{"formula": "Mg19Zn8N18", "sg": "I4/mmm", "case": "gap: own, wavelength: 193, period: 100, width: 30, height: 150", "xc": "Meep, on r2SCAN", "WGP extinction ratio at 193 nm [dB]": 20.0, "transmission of the wire grid at 193 nm [%]": 28}
{"formula": "Pd5Au2O8", "sg": "P21/c", "xc": "Meep, on r2SCAN with the gap of HSE06", "WGP extinction ratio at 193 nm [dB]": 38.1, "transmission of the wire grid at 193 nm [%]": 26}